| compound | symmetry | system | functional | remark | result |
|---|---|---|---|---|---|
| rock salt MgO | - | complex formed by a missing Mg atom and a N-on-O substitution, charge -2, spin 1/2, about C4v symmetry, nucleus: O with 6 Mg at 2.07 to 2.13 Å, 3.01 Å from the atom with the most spin, mean of 4 alike | PBEsol on HSE06 geometries | - | ¹⁷O Fermi contact term 1.98 MHz; electron–nuclear dipolar coupling constant T for ¹⁷O (A∥ = A_iso + 2T) -0.16 MHz; nuclear quadrupole coupling constant of ¹⁷O 0.36 MHz; Voronoi spin population of the atom -0.002 electrons |
| the reaction AlFI3* → AlFI2* + I* on Al-terminated Al3Ti(110) | - | - | harmonic transition-state theory on r2SCAN+rVV10//rev-vdW-DF2 | the same calculation in rev-vdW-DF2 missed its lab check on barriers | 200 °C forward rate constant, log10(k/s⁻¹) 6.3; 300 °C forward rate constant, log10(k/s⁻¹) 7.4; 400 °C forward rate constant, log10(k/s⁻¹) 8.2; lg(k_rev/s⁻¹) at 300 °C, site-normalised, unit coverages -0.8 |
| baddeleyite-type HfO2 | - | interstitial Rh atom, overall spin moment 0 μB when the defect charge is +3, 1 μB when it is +2 | HISS | a lower electronic state was found; an unsure charge correction; such values missed their lab check | classical (Franck-Condon) emission energy for radiative electron capture at charge +3 2.41 eV |
| Mo-substituted β-Ga2O3 (C2/m, Mo on Ga sites, Mo/(Mo+Ga) = 4.17 at.%, 1.6×10²¹ cm⁻³) | - | periodically repeated neutral dopants, site with 6 O neighbors, r2SCAN lattice constants of the pristine host, no SOC | LAK on r2SCAN geometries | not checked against measurements | total magnetization per dopant atom 3 Bohr magnetons; local magnetic moment of Mo 2.54 Bohr magnetons; magnetization on the sites adjacent to Mo 0.14 Bohr magnetons |
| AsGaIn≡As• centre near the interface of Al2O3 on As-terminated In0.5Ga0.5As(001) | - | 1.4 Å into the In0.5Ga0.5As from interface 2, the lower As-terminated (001) face of In0.5Ga0.5As against Al2O3, total charge 0, reaction: among the atoms of As• + HCl, a step that breaks As-H and forms As-H | r2SCAN+rVV10 | one path at one site in one model; a more direct path may be much lower; not checked against measurements | TS energy referenced to the separated reactants, neutral dangling bond and gas-phase HCl 0.29 eV |
| hcp-Ru STGB (11-23)[1-100] with W solute | - | one solute per 0.83 nm² of boundary area | RPBE | the same calculation in r2SCAN missed its lab check | E_seg,min (from a bulk Ru substitutional site, negative if bound) -0.27 eV |
| aqueous conversion of [In(C2H7O7P2)(H2O)4]²⁺ (octahedral, singlet, ligand bound by 2 phosphoryl O, protonated at alcohol O and phosphoryl O ×3) to [In(C2H7O7P2)(H2O)6]²⁺ (capped octahedral, singlet, ligand bound by 1 phosphoryl O, protonated at alcohol O and phosphoryl O ×3) | - | balanced by liquid water; ligand, in any protonation state: 1-hydroxyethane-1,1-diphosphonate | ωB97M-V/SMD//B3LYP-D4 with 12 explicit outer waters and a learned potential's vibrations | not checked against measurements; unsure by about 10 kJ/mol | ΔG° at 25 °C 30.0 kJ mol⁻¹ |
| Si vacancy with added 2 H near the interface of SiO2 on Si(001) (model 3) | - | at a depth of 3.4 Å in the Si from interface 1 | HSE | one site in one model | net spin polarization N↑ − N↓ in charge state -2 0.00 Bohr magnetons |
| the gas-phase reaction Ti2Cl8 → 2 TiCl4 | - | - | r2SCAN+rVV10//PBE0-D3(BJ) | not checked against measurements | dissociation enthalpy (T = 298 K) 8.5 kJ mol⁻¹ |
| Li2RhGa | F-43m | r2SCAN structure | r²SCAN | - | specific Sharvin conductance, (001) plane 0.809 ×10¹⁵ S/m²; specific Sharvin conductance, (110) plane 0.765 ×10¹⁵ S/m²; specific Sharvin conductance, (111) plane 0.766 ×10¹⁵ S/m² |
| gas-phase reaction HfMe → Hf + Me | - | - | PBE0-D3(BJ) | not checked against measurements; spin-orbit coupling is treated only roughly | BDE at 298 K 264.3 kJ mol⁻¹; reaction entropy at 298 K and 1 bar 107 J/(mol K) |
| hydrogenated amorphous silicon carbon nitride (SiCN:H) with 39 at.% H (model composition Si36N22C28H54) | - | reaction Si-N + H2S → Si-SH + H-N of one molecule with one Si-N bond, at one 1.81 Å bond picked as typical, with the attacked Si bonded to 1 H, 1 N and 2 C, and the leaving N to 3 Si at angles of 109° and 123° to the bond, with the molecule beside it, before it reacts | r2SCAN+rVV10 | the glass is a bond-switching model | r(Si_attacked–N_leaving) 1.80 Å; Si···S separation of the attacked centre and the guest molecule's S 5.36 Å; interatomic distance between the reacting molecule's S and the migrating H 1.35 Å; internuclear distance r from the migrating H to the leaving-group N 5.35 Å |
| β-Si3N4 (0001) surface with NH2 and NH densities of 6.0 and 6.0 nm⁻², respectively | - | reaction N-H* + SiH2Cl2 → N-SiH2Cl* + HCl (first ligand exchange), 1.50 nm² surface cell | r2SCAN+rVV10 | not checked against measurements | adsorption energy prior to reaction, negative for binding -0.55 eV; ΔE_rxn from the separated reactants to the separated products 0.06 eV; ΔE_rxn from the separated reactants to the separated products, at the most favourable site found -0.03 eV; reaction energy to the adsorbed product state, referenced to the separated reactants, before desorption -0.66 eV; desorption energy of the gas-phase product 0.72 eV |
| bare C54-phase TiSi2(001) | - | tricarbonyl(trimethylenemethane)ruthenium adsorbed on a full inhibitor layer of 3-hexyne (bound by hexyne → C6H9* + H*; 2.6 per nm²), 1.57 nm² supercell | r2SCAN+rVV10 | not checked against measurements; the slab has a lower form | non-dissociative adsorption energy (negative if bound) -0.43 eV |
| α-cristobalite SiO2(101) with a single-silanol density of 4.9 nm⁻² | - | band of the bend of CH bonded to two C and Ru (mixed with the C-C stretch of CH bonded to two C and Ru; wag of CH2 bonded to two C; the 2nd highest in wavenumber of 5 such; one mode per cell) at the reacting site after the step O-H* + Ru(EtCp)(dmpd) → O-Ru(EtCp)* + Hdmpd (dmpd = 2,4-dimethylpentadienyl), cell area 1.6 nm² | rev-vdW-DF2 | not checked against measurements; the product may have lower forms | I_IR per cell (E ⊥ surface) 2.2 km/mol |
| c-Si | - | complex formed by an interstitial N atom and a substitutional Sb atom, charge +1, spin 1/2, about Cs symmetry, nucleus: Si with 4 Si at 2.34 to 2.36 Å, 5.7 Å from the atom with the most spin, mean of 2 alike | HSE | sensitive to the k-mesh; the isotropic part lacks core polarization | isotropic hyperfine constant a(²⁹Si) -11.6 MHz; axial component b of the ²⁹Si hyperfine tensor (A∥ = a + 2b) -1.21 MHz |
| gaseous GeHMeCl2⁺ | - | doublet, cation of: dichloro(methyl)germane | ωB97X-D3(BJ) | - | θ(Cl–Ge–H) 108 degrees |
| amorphous InGaZnO4 | - | Zn atom (bonded to 4 O at 1.95 to 2.10 Å), defect-free, quenched sample 2 | LAK on r2SCAN geometries | such values missed their lab check; a learned potential made the glass | ⁶⁷Zn quadrupole coupling constant (C_Q) 20.3 MHz |
| uncovered (111) face of copper | - | C atom (bonded to 3 H and I) of intact adsorbed CH3I, surface concentration Γ = 1.14 nm⁻² | RPBE ΔSCF on r2SCAN+rVV10 geometries | not checked against measurements | ΔE_B(C 1s) relative to C bound to 3 H and I in gaseous CH3I, after adding the work function Φ of the adsorbate-free surface -2.67 eV |
| F-doped Ir(100) (one substitutional dopant, site 3.8 Å below the surface) | - | - | rev-vdW-DF2 | this method missed its lab check on pure metals; the real surface reconstructs, unlike this one | formation energy of substitutional F on the Ir site relative to HF(g) − 1/2 H2(g) and Ir(s) 4.39 eV |
| the gas-phase silylation BCl3 + Si2Cl6 → BCl2SiCl3 + SiCl4 | - | - | transition-state theory with Eckart tunneling on PBE0-D3(BJ)//ωB97X-D3(BJ) | not checked against measurements | decadic logarithm of the reaction rate constant in cm³ per molecule per second at 100 °C in the high-pressure limit -47.6; decadic logarithm of the reaction rate constant in cm³ per molecule per second at 200 °C in the high-pressure limit -40.8; decadic logarithm of the reaction rate constant in cm³ per molecule per second at 300 °C in the high-pressure limit -36.3; decadic logarithm of the reaction rate constant in cm³ per molecule per second at 400 °C in the high-pressure limit -33.1 |
| the gas-phase dissociative ionization e⁻ + Zr(vinyl)Cl3 → ZrCl3 + C2H3⁺ + 2 e⁻ | - | - | r2SCAN-D4//ωB97X-D3(BJ) | not checked against measurements | thermochemical threshold E_th(0 K) 11.98 eV |
| gas-phase reaction SiCl3(CH2CH2CH3) + Si(NH2)4 → SiCl2(NH2)(CH2CH2CH3) + SiCl(NH2)3 | - | second reactant: a molecular model of an amino group; surface modeled: silicon nitride | transition-state theory with Eckart tunneling on PW6B95-D3(BJ)//ωB97X-D3(BJ) | not checked against measurements; part of the path wasn't followed, so the barrier may be higher; another path may be far faster | decadic logarithm of the reaction rate constant in cm³ per molecule per second at 100 °C in the high-pressure limit -24.8; decadic logarithm of the reaction rate constant in cm³ per molecule per second at 200 °C in the high-pressure limit -23.0; decadic logarithm of the reaction rate constant in cm³ per molecule per second at 300 °C in the high-pressure limit -21.7; decadic logarithm of the reaction rate constant in cm³ per molecule per second at 400 °C in the high-pressure limit -20.8 |
| the transition state of the gas-phase protolysis HfCl4 + H2O2 → Hf(OOH)Cl3 + HCl | - | singlet path | ωB97X-D3(BJ) | - | bond-breaking Hf···Cl distance 2.71 Å; Hf–Cl Mayer BO (bond being broken) 0.44; bond-breaking H···O distance 1.43 Å; H–O Mayer BO (bond being broken) 0.24; Hf-O distance (forming bond) 2.15 Å; Mayer bond order between the bond-forming Hf and O atoms 0.91 |